Computed values

trigonal SrBeSbH [P3m1, No. 156], neutral Be self-interstitial, 72 atoms/cell; r²SCAN (remark: doubtful: the moment doesn't fit the electron count, so bands are partly filled on this k-mesh); net spin magnetic moment per cell: 0.957 μ_B; maximum atom-resolved spin moment: 0.199 μ_B
triclinic potassium trichlorogermanate (KGeCl3) [P-1, No. 2], neutral Cl-site vacancy (2-fold site), 30 atoms/cell; r²SCAN; net spin magnetic moment per cell: 1 μ_B; maximum atom-resolved spin moment: 0.294 μ_B
Th3P4-type trihafnium tetranitride, neutral N self-interstitial, 28 atoms/cell; SCAN; net spin magnetic moment per cell: 1 μ_B; maximum atom-resolved spin moment: 0.246 μ_B
rhombohedral ScTl2InBr6 [R3, No. 146], neutral Tl-site vacancy (site 2 of 2), 30 atoms/cell; r²SCAN; net spin magnetic moment per cell: 1 μ_B; maximum atom-resolved spin moment: 0.360 μ_B
orthorhombic ordered In0.25Al0.75P0.25As0.75 [Pmm2, No. 25], Mg substitutional on In, 1 out of 4; r²SCAN (remark: doubtful); net spin magnetic moment per cell: 0.225 μ_B; maximum atom-resolved spin moment: 0.074 μ_B
rhombohedral CaMn2SnO6 [R3, No. 146], Cd substitutional on Mn (site 2 of 2), 1 out of 8; BEEF-vdW; net spin magnetic moment per cell: 27 μ_B; maximum atom-resolved spin moment: 4.386 μ_B
2H-CuAlO2 [P63/mmc], Ag substituting for Al, 1 in 8; r²SCAN (remark: doubtful: the moment doesn't fit the electron count, so bands are partly filled on this k-mesh); net spin magnetic moment per cell: 1.627 μ_B; maximum atom-resolved spin moment: 0.563 μ_B
stannite Cu2ZnGeS4 [I-42m], Ru substituting for Cu, 1 in 8; r²SCAN; net spin magnetic moment per cell: 3 μ_B; maximum atom-resolved spin moment: 1.783 μ_B
trigonal Ca2Bi2Se5 [P-3m1, No. 164], Mg substitutional on Bi, 1 out of 8; HSE06+D3(BJ) (remark: doubtful); net spin magnetic moment per cell: 0.500 μ_B; maximum atom-resolved spin moment: 0.058 μ_B
GdNbO4 [C2/c], Ti substituting for Gd, 1 in 4; r²SCAN; net spin magnetic moment per cell: 22 μ_B; maximum atom-resolved spin moment: 6.749 μ_B
tetragonal LiYB4H16 [P-42m, No. 111], neutral H-site vacancy (site 2 of 3), 44 atoms/cell; DFT-LDA; net spin magnetic moment per cell: 1 μ_B; maximum atom-resolved spin moment: 0.079 μ_B
rhombohedral KYIn2I6 [R3, No. 146], S substitutional on I (2-fold site), 1 out of 18; vdW-DF2; net spin magnetic moment per cell: 1.003 μ_B; maximum atom-resolved spin moment: 0.250 μ_B
monoclinic Tl2ReBr6 [C2/m, No. 12], Se substitutional on Br (site 1 of 2), 1 out of 24; DFT-LDA (remark: not the ground state; doubtful: the moment doesn't fit the electron count, so bands are partly filled on this k-mesh); net spin magnetic moment per cell: 9.921 μ_B; maximum atom-resolved spin moment: 2.097 μ_B
Ba2CaUO6 [P21/c], neutral Ba-on-U antisite, 40-atom cell; PBEsol+U+D3(BJ)-ATM; net spin magnetic moment per cell: 2.009 μ_B; maximum atom-resolved spin moment: 0.334 μ_B
tetragonal Zr3GeO8 [I-42m, No. 121], Ir substitutional on Ge, 1 out of 4; MS0; net spin magnetic moment per cell: 1 μ_B; maximum atom-resolved spin moment: 0.689 μ_B
tetragonal ordered Rb0.5K0.5Br0.5I0.5 [P4/mmm, No. 123], neutral I-site vacancy, 32 atoms/cell; GGA-PBEsol; net spin magnetic moment per cell: 1.001 μ_B; maximum atom-resolved spin moment: 0.009 μ_B
monoclinic ordered Cs1.5Rb0.5CdPb [Pm, No. 6], In substitutional on Pb (site 2 of 2), 1 out of 8; GGA-PBEsol; net spin magnetic moment per cell: 0.996 μ_B; maximum atom-resolved spin moment: 0.116 μ_B
chalcopyrite zinc silicon diarsenide, Nb substitutional on Zn, dopant: Nb, 6.25%; r²SCAN; net spin magnetic moment per cell: 1 μ_B; maximum atom-resolved spin moment: 0.624 μ_B
VMoO5 [P4/n], Sb substituting for V, 1 in 4; N12; net spin magnetic moment per cell: 1.998 μ_B; maximum atom-resolved spin moment: 0.713 μ_B
Al2O3 [Pbcn], Te substituting for Al, 1 in 16; GGA-PBEsol; net spin magnetic moment per cell: 1 μ_B; maximum atom-resolved spin moment: 0.215 μ_B
cubic Ca3SbBr3 [Pm-3m, No. 221], neutral Sb on the Br site, 28 atoms/cell; r²SCAN; net spin magnetic moment per cell: 2 μ_B
trigonal CsAgZrF6 [P312, No. 149], neutral interstitial O atom, 27 atoms/cell; MS-B86bl; net spin magnetic moment per cell: 2 μ_B; maximum atom-resolved spin moment: 1.071 μ_B
trigonal ordered Hf0.25Zr0.75S1.75Se0.25 [P3m1, No. 156], Nb substitutional on Zr (site 1 of 3), 1 out of 9; DFT-LDA (remark: doubtful: the moment doesn't fit the electron count, so bands are partly filled on this k-mesh); net spin magnetic moment per cell: 0.625 μ_B; maximum atom-resolved spin moment: 0.243 μ_B
tetragonal Ca2TeF2 [I4/mmm, No. 139], La substitutional on Ca, 1 out of 10; WC; net spin magnetic moment per cell: 1 μ_B; maximum atom-resolved spin moment: 0.225 μ_B
geikielite (magnesium titanium trioxide) [R-3, No. 148], Lu substitutional on Ti, 1 out of 8; DFT-LDA; net spin magnetic moment per cell: 0.999 μ_B; maximum atom-resolved spin moment: 0.093 μ_B
wolframite-type gallium orthotantalate, Fe substitutional on Ga, 1 out of 4; r²SCAN+rVV10; net spin magnetic moment per cell: 5 μ_B; maximum atom-resolved spin moment: 4.048 μ_B
trigonal ordered Cd0.5Hg0.5Te [P3m1, No. 156], Au substitutional on Hg (site 2 of 2), 1 out of 8; WC (remark: doubtful); net spin magnetic moment per cell: 0.275 μ_B; maximum atom-resolved spin moment: 0.040 μ_B
MgY6Ru5 [C2/m], Fe substituting for Ru (site 3 of 3), 1 in 10; r²SCAN; net spin magnetic moment per cell: 2.761 μ_B; maximum atom-resolved spin moment: 2.982 μ_B
melilite-type Ba2FeGe2O7, neutral Fe-site vacancy, 48 atoms/cell; GGA-PBEsol; net spin magnetic moment per cell: 14 μ_B; maximum atom-resolved spin moment: 3.607 μ_B
orthorhombic Fe7Co [Pmmm, No. 47], neutral Fe-site vacancy (site 1 of 5), 32 atoms/cell; r²SCAN+rVV10 (remark: doubtful); net spin magnetic moment per cell: 79.92 μ_B
hexagonal ordered Mg0.5Zn0.5S0.5Se0.5 [P63mc, No. 186], neutral Mg-site vacancy, 32 atoms/cell; r²SCAN (remark: doubtful: the moment doesn't fit the electron count, so bands are partly filled on this k-mesh); net spin magnetic moment per cell: 1.595 μ_B; maximum atom-resolved spin moment: 0.219 μ_B
K2NiF4-type calcium orthosilicate [I4/mmm, No. 139], Ni substitutional on Ca, dopant: Ni, 10%; r²SCAN+rVV10; net spin magnetic moment per cell: 2 μ_B; maximum atom-resolved spin moment: 1.676 μ_B